revTPSS gives ceria (CeO2) [Fm-3m] a TO phonon at Γ of 275 cm⁻¹. Experimentally, CeO2 (Fm-3m) has a zone-centre TO phonon of 283 cm⁻¹ (fluorite, ceramic, F1u mode, IR reflectivity fit).
DFT-LDA gives CuCrO2 [R-3m, No. 166] (remark: the highest polar mode's) a TO phonon at Γ of 732 cm⁻¹.
r2SCANh gives rock-salt BaO [Fm-3m, No. 225] a TO phonon at Γ of 110 cm⁻¹. Experiment gives BaO (Fm-3m) a zone-centre TO phonon of 146 cm⁻¹.
optB86b-vdW gives β-PbF2 a TO phonon at Γ of 113 cm⁻¹. Experimentally, it has a zone-centre TO phonon of 102 cm⁻¹ (fluorite, 298 K).